Computed values

C1 N2 Nb2 Ta1 (P-3m1) by DFT (LDA) => N(E) within ~0.2 eV of EF 0.429 states/eV per atom
HfPdCuIn intermetallic (F-43m) by PBEsol+SOC => N(E) within ~0.2 eV of EF 0.392 states/eV per atom, average Fermi velocity 5.106 10⁵ m/s
Ti5In4Ga intermetallic (P4/mmm) by r2SCAN-L => N(E) within ~0.2 eV of EF 0.791 states/eV per atom
ZnSnBi2 intermetallic (Fm-3m) by DFT-HSE06 => N(E) within ~0.2 eV of EF 0.543 states/eV per atom, average Fermi velocity 9.824 10⁵ m/s
titanium telluride Ti5Te4 (I4/m), -0.8% (100) biaxial strain by DFT-PBEsol => N(E) within ~0.2 eV of EF 0.737 states/eV per atom, strain energy 1.128 meV per atom, direction-averaged in-plane stress σip (positive for tension) -0.962 GPa
β-MoGe2 (I4/mmm), +1.6% uniaxial strain along [110], other dimensions held by DFT-r2SCAN => N(E) within ~0.2 eV of EF 0.152 states/eV per atom, average Fermi velocity 4.111 10⁵ m/s, strain energy 4.248 meV per atom, tension-positive uniaxial stress 5.846 GPa
Mn5Co intermetallic (Amm2) by vdW-DF2 => N(E) within ~0.2 eV of EF 1.466 states/eV per atom
Ti2TaMoCu2 intermetallic (P4mm) by HSE12s => N(E) within ~0.2 eV of EF 0.632 states/eV per atom
RhCu7 intermetallic (P-6m2), 7.5 GPa by DFT-PBEsol => N(E) within ~0.2 eV of EF 0.391 states/eV per atom
Ni2Zn intermetallic (Immm) by DFT (LDA) => N(E) within ~0.2 eV of EF 1.118 states/eV per atom, average Fermi velocity 2.595 10⁵ m/s
rhenium platinum oxide RePt3O6 (Cmmm), using the MnPt3O6 cell parameters by DFT-HSE06 => N(E) within ~0.2 eV of EF 0.334 states/eV per atom
B4N2PSb (Cm), -1% biaxial strain in the (100) plane by DFT-HSE06 => N(E) within ~0.2 eV of EF 0.079 states/eV per atom